Computed values

DFT-r2SCAN predicts that the 119Sn Mössbauer effect in orthorhombic NiRhSn2 (Pnnm) has a tin isomer shift referenced to SnO2 or CaSnO3 of 1.85 mm/s, a QS(Sn) of -0.94 mm/s, a main component V_zz of the EFG tensor at Sn of 11.1 ×10²¹ V/m² and an EFG asymmetry parameter η at the Sn site of 0.37. DFT-r2SCAN predicts that monoclinic BaSrLaBiO6 (Pc) has a hull distance of 24 meV/atom, a cohesive energy of 5.28 eV atom⁻¹, a crystallographic density D_x of 6.77 g/cc and a formation energy with SOC of -2.527 eV atom⁻¹. r2SCAN+U gives trigonal CdCrPuO6 (P-31c) a valence band edge splitting ΔE_v between spin channels of 1.08 eV and a fully spin-polarised energy range at the bottom of the conduction band of 0.47 eV. DFT-r2SCAN gives orthorhombic Y2AuSi (Amm2) a main component V_zz of the EFG tensor at Si of -1.81 ×10²¹ V/m² and an EFG asymmetry parameter η at the Si site of 0.47. r2SCAN + SOC gives C13H21BrMgO (P-1) a spin-splitting energy ΔE (VB) of 0.00 meV, a valence-band spin-splitting constant of 0.00 eV Å, a CB spin splitting of 0.00 meV and a conduction band spin splitting parameter α_c of 0.00 eV Å. DFT-r2SCAN predicts that Ti3Nb2 (I4/mmm) has an average QTAIM charge of Ti of 0.63 e and an average QTAIM charge of Nb of -0.95 e. DFT-r2SCAN predicts that orthorhombic NiIr2Zn8 (Immm) has a Ni 3d partial density of states at the Fermi level per eV per Ni atom of 0.45, an Ir 5d partial density of states at the Fermi level per eV per Ir atom of 0.40 and a Zn 3d partial density of states at the Fermi level per eV per Zn atom of 0.008. DFT-r2SCAN predicts that tetragonal BaNd2ZnO5 (I4/mcm) has an occupation n_5p per Ba atom of 5.9, a Ba 5p-band center vs. VBM (occupied states) of -11.07 eV, an occupation n_5d per Nd atom of 1.3, a Nd 5d-band center vs. VBM (occupied states) of -2.40 eV, an occupation n_3d per Zn atom of 9.9 and a Zn 3d-band center vs. VBM (occupied states) of -4.98 eV.